Calculated properties

| Crystal | Space group | Theory | Largest coupling of a longitudinal thickness vibration [%] | Largest longitudinal piezoelectric strain coefficient [pC/N] | Largest longitudinal piezoelectric stress coefficient [C/m²] | Largest transverse coefficient e31,f of a clamped film [C/m²] | Largest longitudinal piezoelectric voltage coefficient [mV m/N] | Largest harvesting figure e31,f²/ε [GPa] |
|---|---|---|---|---|---|---|---|---|
| rhombohedral TiBaO3 | R3m | DFT (r2SCAN) | 44.4 | 164.3 | 5.95 | 11.00 | 122.4 | 111.4 |
| ordered Ge0.5Si0.5O2 | I-4 | DFT (r2SCAN) | 1.3 | 3.8 | 0.18 | 0.34 | 96.8 | 2.7 |
| TiTl5F9 | Pmc2_1 | DFT (r2SCAN) | 0.6 | 7.0 | 0.23 | 0.39 | 36.5 | 0.8 |
| LiVO3 | R3c | DFT (r2SCAN) | 38.9 | 92.2 | 3.74 | 6.16 | 166.0 | 77.6 |